First-principles data

PBEsol on r2SCAN geometries run on TaN [P-6m2, #187], aluminum diffusing by the vacancy mechanism, on N's site, paired with a vacancy of N (remark: not checked against measurements; an upper bound; activation energies built on it missed their lab check) finished: migration barrier (within the (001) plane) = 3.72 eV, upper bound on the migration barrier (in all three dimensions) = 5.69 eV, top of the highest hop in which the guest moves (above the lowest guest-vacancy pair) = 1.16 eV